At the HSE06 on r²SCAN geometries level, an O atom (bonded to 2 In and 1 Ga; 3.24 Å from the defect) at interstitial H (charge -1; as H on metal; nearest metals Ga at 1.8 Å, Zn at 1.9 Å, In at 2.0 Å, Ga at 3.3 Å and Zn at 3.7 Å) in amorphous multicomponent oxide with In, Ga and Zn cations in a mole ratio of 2:2:1 (remark: such values missed their lab check; a learned potential made the glass; usually not the lowest form at this charge) shows a C_Q (e²qQ/h) of ¹⁷O of 5.13 MHz.

According to ωB97M-V//ωB97X-D3(BJ), the gas-phase reaction HfCp2Cl2 + Si(OH)(CH3)(OSiH3)2 → Hf(OSi(CH3)(OSiH3)2)CpCl2 + CpH (second reactant: a molecular model of a silanol beside a methyl; surface modeled: a low-k organosilicate) has an Eckart tunneling correction factor for the highest transition state at 100 °C of 2.9, an Eckart tunneling correction factor for the highest transition state at 200 °C of 1.9, an Eckart tunneling correction factor for the highest transition state at 300 °C of 1.5 and an Eckart tunneling correction factor for the highest transition state at 400 °C of 1.4.

At the ωB97M-V//ωB97X-D3(BJ) level, the gas-phase dissociative ionization e⁻ + Rh(C5Me5)(CO) → Rh(C5Me5) + CO⁺ + 2 e⁻ (remark: not checked against measurements; a ground state's spin is unsure) shows a thermodynamic energy threshold E$_{thr}$ at 0 K of 16.08 eV.

At the r²SCAN level, an O atom (bonded to 2 In and 1 Ga; 3.35 Å from the defect) at interstitial H (charge +1; as a hydroxyl; nearest metals Ga at 2.3 Å, Ga at 2.6 Å, In at 2.7 Å, Ga at 2.9 Å and Ga at 3.1 Å) in InGaZnO$_4$ (amorphous, low density, 4.75 g/cm³) (remark: such values missed their lab check; a learned potential made the glass; includes a lasting rearrangement of the glass) shows a C_Q (e²qQ/h) of ¹⁷O of 6.15 MHz and a quadrupolar asymmetry parameter η$_Q$ of 0.35.